DFT results

* As1 B1 Ge14 Ni16(20-1) surface [#6], non-spin-polarized: r2SCAN surface energy 1.45 J/m2
* V2B5 [P6/mmm], no spin: r2SCAN density 4.83 g/cm³, cohesive energy 6.34 eV/atom, states at Fermi level 0.374 per eV per atom